First-principles data

PBEsol run on ZrO₂ (polar orthorhombic, Pca2_1) with Ce on 12.5% of cation sites, dopants filling adjacent cation planes in turn, the planes perpendicular to the orthorhombic c axis of the polar phase, zero stress, Zr₂₈Ce₄O₆₄ supercell, single domain, axis 1 ∥ long axis, axis 3 ∥ P (fluorite reference) (remark: not checked against measurements) finished: elastic constant C11 = 337 GPa, elastic constant C22 = 371 GPa, elastic constant C33 = 362 GPa, elastic constant C23 = 132 GPa, elastic constant C13 = 116 GPa, elastic constant C12 = 144 GPa
r2SCAN run on wurtzite Al₀.₇₅Sc₀.₂₅N doped with Ca on 6.25% of cation sites and charge-compensated by vacancies on 2.08% of the N sites, cell and ions relaxed to zero stress, one Al₃₃Sc₁₂Ca₃N₄₇ SQS cell, single ferroelectric domain (remark: not checked against measurements) finished: elastic constant C11 = 274 GPa, elastic constant C12 = 133 GPa, elastic constant C13 = 105 GPa, elastic constant C33 = 191 GPa, elastic constant C44 = 96 GPa
r2SCAN+rVV10 run on polar orthorhombic (Pca21) Hf0.5Zr0.5O2 with Ce on 6.25% of the cation sites, (001) film at +1% biaxial strain, one quasi-random Hf15Zr15Ce2O64 cell, single domain, axis 1 the long one and 3 along the polarization as counted from fluorite (remark: not checked against measurements) finished: elastic constant C11 = 327 GPa, elastic constant C22 = 383 GPa, elastic constant C33 = 365 GPa, elastic constant C23 = 122 GPa, elastic constant C13 = 97 GPa, elastic constant C12 = 120 GPa
PBEsol run on Cd-substituted polar orthorhombic ZrO₂ with Cd on 3.12% of cation sites and 1.56% of the O sites vacant to compensate it, zero external stress, one Zr₃₁CdO₆₃ SQS supercell, one domain, index 1 for the long axis and 3 for the polar axis, pointing along P relative to fluorite (remark: not checked against measurements) finished: elastic constant C11 = 350 GPa, elastic constant C22 = 358 GPa, elastic constant C33 = 356 GPa, elastic constant C23 = 124 GPa, elastic constant C13 = 114 GPa, elastic constant C12 = 142 GPa
r2SCAN run on polar orthorhombic (Pca21) ZrO₂ with Gd on 6.25% of the cation sites and Ta on 6.25% of the cation sites, zero external stress, one Zr₂₈Gd₂Ta₂O₆₄ SQS supercell, one domain, index 1 for the long axis and 3 for the polar axis, pointing along P relative to fluorite (remark: not checked against measurements) finished: elastic constant C11 = 335 GPa, elastic constant C22 = 378 GPa, elastic constant C33 = 368 GPa, elastic constant C23 = 124 GPa, elastic constant C13 = 99 GPa, elastic constant C12 = 130 GPa
LDA run on Al-substituted polar orthorhombic HfO₂ with Al on 6.25% of cation sites and 1.56% of the O sites vacant to compensate it, single-domain (001) epitaxial film at -3% in-plane biaxial strain, single Hf₃₀Al₂O₆₃ SQS, 1 ∥ long axis, 3 ∥ polarization defined relative to the fluorite phase (remark: not checked against measurements) finished: elastic constant C11 = 463 GPa, elastic constant C22 = 431 GPa, elastic constant C33 = 468 GPa, elastic constant C23 = 176 GPa, elastic constant C13 = 152 GPa, elastic constant C12 = 230 GPa
r2SCAN+rVV10 run on wurtzite ZnO with 8.33% Ca on the cation sublattice, (0001)-oriented film at -3% biaxial strain, single Zn₄₄Ca₄O₄₈ special quasirandom structure, monodomain (remark: not checked against measurements) finished: elastic constant C11 = 199 GPa, elastic constant C12 = 134 GPa, elastic constant C13 = 127 GPa, elastic constant C33 = 254 GPa, elastic constant C44 = 26 GPa
PBEsol run on wurtzite Ga₀.₇₅Sc₀.₂₅N with 4.17% La on the cation sublattice, cell and ions relaxed to zero stress, one Ga₃₄Sc₁₂La₂N₄₈ SQS cell, single ferroelectric domain (remark: not checked against measurements) finished: elastic constant C11 = 264 GPa, elastic constant C12 = 133 GPa, elastic constant C13 = 113 GPa, elastic constant C33 = 234 GPa, elastic constant C44 = 69 GPa
r2SCAN run on Zn-substituted polar orthorhombic Hf₀.₅Zr₀.₅O₂ with Zn on 3.12% of cation sites and 1.56% of the O sites vacant to compensate it, single-domain (001) epitaxial film at +2% in-plane biaxial strain, single Zr₁₆Hf₁₅ZnO₆₃ SQS, 1 ∥ long axis, 3 ∥ polarization defined relative to the fluorite phase (remark: not checked against measurements) finished: elastic constant C11 = 209 GPa, elastic constant C22 = 354 GPa, elastic constant C33 = 353 GPa, elastic constant C23 = 107 GPa, elastic constant C13 = 59 GPa, elastic constant C12 = 58 GPa
r2SCAN+rVV10 run on wurtzite AlN with Ca on 8.33% of the cation sites and Zr on 8.33% of the cation sites, stress-free, one quasi-random Al40Ca4Zr4N48 cell, single domain (remark: not checked against measurements) finished: elastic constant C11 = 327 GPa, elastic constant C12 = 139 GPa, elastic constant C13 = 117 GPa, elastic constant C33 = 288 GPa, elastic constant C44 = 99 GPa
r2SCAN+rVV10 run on wurtzite GaN with 33.3% Sc on the cation sublattice, (0001)-oriented film at +2% biaxial strain, single Ga₃₂Sc₁₆N₄₈ special quasirandom structure, monodomain (remark: not checked against measurements) finished: elastic constant C11 = 270 GPa, elastic constant C12 = 129 GPa, elastic constant C13 = 118 GPa, elastic constant C33 = 189 GPa, elastic constant C44 = 88 GPa
r2SCAN+rVV10 run on wurtzite AlN with Mg on 16.7% of the cation sites and Si on 16.7% of the cation sites, (0001) film at -2% biaxial strain, one quasi-random Al32Mg8Si8N48 cell, single domain (remark: not checked against measurements) finished: elastic constant C11 = 413 GPa, elastic constant C12 = 163 GPa, elastic constant C13 = 108 GPa, elastic constant C33 = 402 GPa, elastic constant C44 = 105 GPa
r2SCAN+rVV10 run on wurtzite GaN doped with Be on 12.5% of cation sites and charge-compensated by vacancies on 4.17% of the N sites, cell and ions relaxed to zero stress, one Ga₄₂Be₆N₄₆ SQS cell, single ferroelectric domain (remark: not checked against measurements) finished: elastic constant C11 = 333 GPa, elastic constant C12 = 127 GPa, elastic constant C13 = 93 GPa, elastic constant C33 = 370 GPa, elastic constant C44 = 87 GPa
r2SCAN run on wurtzite AlN with Ca on 16.7% of the cation sites and Si on 16.7% of the cation sites, (0001) film at +3% biaxial strain, one quasi-random Al32Ca8Si8N48 cell, single domain (remark: not checked against measurements) finished: elastic constant C11 = 261 GPa, elastic constant C12 = 91 GPa, elastic constant C13 = 94 GPa, elastic constant C33 = 248 GPa, elastic constant C44 = 103 GPa
PBEsol run on Ca-Zr co-doped wurtzite GaN with 4.17% Ca and 4.17% Zr on the cation sites, cell and ions relaxed to zero stress, one Ga₄₄Ca₂Zr₂N₄₈ SQS cell, single ferroelectric domain (remark: not checked against measurements) finished: elastic constant C11 = 309 GPa, elastic constant C12 = 128 GPa, elastic constant C13 = 102 GPa, elastic constant C33 = 322 GPa, elastic constant C44 = 82 GPa
PBEsol run on Sm-substituted polar orthorhombic ZrO₂ with Sm on 18.8% of cation sites and 4.69% of the O sites vacant to compensate it, zero external stress, one Zr₂₆Sm₆O₆₁ SQS supercell, one domain, index 1 for the long axis and 3 for the polar axis, pointing along P relative to fluorite (remark: not checked against measurements; the polar phase is strongly distorted) finished: elastic constant C11 = 297 GPa, elastic constant C22 = 357 GPa, elastic constant C33 = 348 GPa, elastic constant C23 = 128 GPa, elastic constant C13 = 94 GPa, elastic constant C12 = 121 GPa
r2SCAN run on wurtzite Al₀.₇₅Sc₀.₂₅N with 16.7% Ga on the cation sublattice, (0001)-oriented film at +3% biaxial strain, single Al₂₈Sc₁₂Ga₈N₄₈ special quasirandom structure, monodomain (remark: not checked against measurements) finished: elastic constant C11 = 289 GPa, elastic constant C12 = 115 GPa, elastic constant C13 = 116 GPa, elastic constant C33 = 196 GPa, elastic constant C44 = 115 GPa
PBEsol run on polar orthorhombic (space group No. 29) ZrO₂ with Sc on 6.25% of cation sites, compensating V_O on 1.56% and uncompensated V_O on 3.12% of O sites, zero external stress, one Zr₃₀Sc₂O₆₁ SQS supercell, one domain, index 1 for the long axis and 3 for the polar axis, pointing along P relative to fluorite (remark: not checked against measurements) finished: elastic constant C11 = 341 GPa, elastic constant C22 = 350 GPa, elastic constant C33 = 339 GPa, elastic constant C23 = 121 GPa, elastic constant C13 = 112 GPa, elastic constant C12 = 141 GPa
LDA run on polar orthorhombic (Pca21) ZrO₂ with Y on 6.25% of the cation sites and Ta on 6.25% of the cation sites, single-domain (001) epitaxial film at 0% in-plane biaxial strain, single Zr₂₈Y₂Ta₂O₆₄ SQS, 1 ∥ long axis, 3 ∥ polarization defined relative to the fluorite phase (remark: not checked against measurements) finished: elastic constant C11 = 395 GPa, elastic constant C22 = 389 GPa, elastic constant C33 = 367 GPa, elastic constant C23 = 133 GPa, elastic constant C13 = 128 GPa, elastic constant C12 = 164 GPa
LDA run on Sr-substituted polar orthorhombic HfO₂ with Sr on 3.12% of cation sites and 1.56% of the O sites vacant to compensate it, single-domain (001) epitaxial film at -2% in-plane biaxial strain, single Hf₃₁SrO₆₃ SQS, 1 ∥ long axis, 3 ∥ polarization defined relative to the fluorite phase (remark: not checked against measurements) finished: elastic constant C11 = 462 GPa, elastic constant C22 = 393 GPa, elastic constant C33 = 416 GPa, elastic constant C23 = 149 GPa, elastic constant C13 = 154 GPa, elastic constant C12 = 206 GPa
LDA run on Ba-substituted polar orthorhombic ZrO₂ with Ba on 6.25% of cation sites and 3.12% of the O sites vacant to compensate it, single-domain (111) epitaxial film at 0% in-plane biaxial strain, single Zr₃₀Ba₂O₆₂ SQS, 1 ∥ long axis, 3 ∥ polarization defined relative to the fluorite phase (remark: not checked against measurements) finished: elastic constant C11 = 358 GPa, elastic constant C22 = 315 GPa, elastic constant C33 = 320 GPa, elastic constant C23 = 105 GPa, elastic constant C13 = 115 GPa, elastic constant C12 = 141 GPa
r2SCAN run on polar orthorhombic (Pca21) Hf₀.₅Zr₀.₅O₂ with Y on 6.25% of the cation sites and Ta on 6.25% of the cation sites, single-domain (001) epitaxial film at -2% in-plane biaxial strain, single Hf₁₄Zr₁₄Y₂Ta₂O₆₄ SQS, 1 ∥ long axis, 3 ∥ polarization defined relative to the fluorite phase (remark: not checked against measurements) finished: elastic constant C11 = 441 GPa, elastic constant C22 = 408 GPa, elastic constant C33 = 417 GPa, elastic constant C23 = 150 GPa, elastic constant C13 = 137 GPa, elastic constant C12 = 192 GPa
r2SCAN run on Cr-substituted polar orthorhombic ZrO₂ with Cr on 6.25% of cation sites and 1.56% of the O sites vacant to compensate it, zero external stress, one Zr₃₀Cr₂O₆₃ SQS supercell, one domain, index 1 for the long axis and 3 for the polar axis, pointing along P relative to fluorite (remark: not checked against measurements) finished: elastic constant C11 = 321 GPa, elastic constant C22 = 374 GPa, elastic constant C33 = 359 GPa, elastic constant C23 = 123 GPa, elastic constant C13 = 95 GPa, elastic constant C12 = 129 GPa
LDA run on Pca2₁ Hf₀.₅Zr₀.₅O₂ with 6.25% Sn on the cation sites, single-domain (001) epitaxial film at -2% in-plane biaxial strain, single Hf₁₅Zr₁₅Sn₂O₆₄ SQS, 1 ∥ long axis, 3 ∥ polarization defined relative to the fluorite phase (remark: not checked against measurements) finished: elastic constant C11 = 467 GPa, elastic constant C22 = 409 GPa, elastic constant C33 = 420 GPa, elastic constant C23 = 156 GPa, elastic constant C13 = 151 GPa, elastic constant C12 = 212 GPa
LDA run on polar orthorhombic (Pca21) ZrO₂ with Y on 12.5% of the cation sites and Mo on 6.25% of the cation sites, zero external stress, one Zr₂₆Y₄Mo₂O₆₄ SQS supercell, one domain, index 1 for the long axis and 3 for the polar axis, pointing along P relative to fluorite (remark: not checked against measurements) finished: elastic constant C11 = 343 GPa, elastic constant C22 = 352 GPa, elastic constant C33 = 346 GPa, elastic constant C23 = 121 GPa, elastic constant C13 = 112 GPa, elastic constant C12 = 138 GPa
LDA run on polar orthorhombic (Pca21) HfO₂ with Gd on 6.25% of the cation sites and Ta on 6.25% of the cation sites, zero external stress, one Hf₂₈Gd₂Ta₂O₆₄ SQS supercell, one domain, index 1 for the long axis and 3 for the polar axis, pointing along P relative to fluorite (remark: not checked against measurements) finished: elastic constant C11 = 415 GPa, elastic constant C22 = 409 GPa, elastic constant C33 = 388 GPa, elastic constant C23 = 139 GPa, elastic constant C13 = 133 GPa, elastic constant C12 = 169 GPa
r2SCAN run on Pca2₁ HfO₂ with 3.12% C on the cation sites, zero external stress, one Hf₃₁CO₆₄ SQS supercell, one domain, index 1 for the long axis and 3 for the polar axis, pointing along P relative to fluorite (remark: not checked against measurements) finished: elastic constant C11 = 365 GPa, elastic constant C22 = 392 GPa, elastic constant C33 = 398 GPa, elastic constant C23 = 129 GPa, elastic constant C13 = 109 GPa, elastic constant C12 = 136 GPa
r2SCAN+rVV10 run on Mg-Hf co-doped wurtzite AlN with 16.7% Mg and 16.7% Hf on the cation sites, (0001)-oriented film at +3% biaxial strain, single Al₃₂Mg₈Hf₈N₄₈ special quasirandom structure, monodomain (remark: not checked against measurements) finished: elastic constant C11 = 283 GPa, elastic constant C12 = 119 GPa, elastic constant C13 = 122 GPa, elastic constant C33 = 152 GPa, elastic constant C44 = 120 GPa
r2SCAN run on polar orthorhombic (Pca21) HfO2, (001) film at +2% biaxial strain, single domain, axis 1 the long one and 3 along the polarization as counted from fluorite (remark: not checked against measurements) finished: elastic constant C11 = 234 GPa, elastic constant C22 = 385 GPa, elastic constant C33 = 372 GPa, elastic constant C23 = 110 GPa, elastic constant C13 = 60 GPa, elastic constant C12 = 68 GPa
PBEsol run on wurtzite GaN with 16.7% Sc on the cation sublattice, (0001)-oriented film at +1% biaxial strain, single Ga₄₀Sc₈N₄₈ special quasirandom structure, monodomain (remark: not checked against measurements) finished: elastic constant C11 = 289 GPa, elastic constant C12 = 122 GPa, elastic constant C13 = 106 GPa, elastic constant C33 = 274 GPa, elastic constant C44 = 82 GPa
HSE06 run on wurtzite Al0.67Sc0.33N with La on 8.33% of the cation sites, stress-free, one quasi-random Al28Sc16La4N48 cell, single domain (remark: not checked against measurements) finished: elastic constant C11 = 258 GPa, elastic constant C12 = 136 GPa, elastic constant C13 = 121 GPa, elastic constant C33 = 211 GPa, elastic constant C44 = 84 GPa
PBEsol run on wurtzite GaN with Zn on 25% of the cation sites and Hf on 25% of the cation sites, stress-free, one quasi-random Ga24Zn12Hf12N48 cell, single domain (remark: not checked against measurements) finished: elastic constant C11 = 258 GPa, elastic constant C12 = 130 GPa, elastic constant C13 = 118 GPa, elastic constant C33 = 192 GPa, elastic constant C44 = 67 GPa